Cr9PdRb2S16 (P1) by r²SCAN => density 3.91 g/cm³, energy above competing phases 23 meV/atom, cohesive energy 4.08 eV/atom
Rb2AgMoF6 (Fm-3m) by r2SCAN+U => formation energy -2.62 eV per atom
VMn2SbO6 (P21/c) by r2SCAN+U => volume 10.9 Å³ per atom
AgCsTe2 (P4/nmm) by r2SCAN+rVV10 => density 5.82 g/cm³, energy above competing phases 29 meV/atom, cohesive energy 2.82 eV/atom, states at Fermi level 0.42 per eV per atom